When AlCr5 [No. 123] is calculated with r2SCAN+rVV10 (remark: doubtful: it includes the strain energy of another functional's geometry), the ΔE_f is -0.06 eV/atom.

When Pt2W2NbSi6 [No. 8] is calculated with r2SCAN+SOC, the ΔE_f is -0.22 eV/atom.

When ZnPb3STe3 [No. 38] is calculated with PBEsol, the ΔE_f is -0.35 eV/atom.

We ran MS1 on Pt2TeSe3 [No. 26] (remark: doubtful: it includes the strain energy of another functional's geometry) and found that its ΔE_f is -0.33 eV/atom.